| compound | case | functional | remark | O 1s binding energy shift in the initial-state approximation, relative to the O mean in the pristine film [eV] | initial-state O 1s core-level binding energy shift relative to the same atom in the defect-free structure [eV] |
|---|---|---|---|---|---|
| amorphous InGaZnO4 of low density (5.24 g/cm³) | O atom (bonded to 1 In, 1 Ga and 2 Zn; to 1 Ga and 2 Zn without the defect; 2.15 Å from the defect) at an O vacancy (charge 0; the missing O was bonded to 2 Ga and 1 Zn; nearest metals Ga at 1.5 Å, Ga at 1.6 Å, Zn at 1.9 Å, Zn at 3.1 Å and Ga at 3.7 Å) | r2SCAN | not checked against measurements; a learned potential made the glass; with the core hole its sign may differ | 0.04 | 0.46 |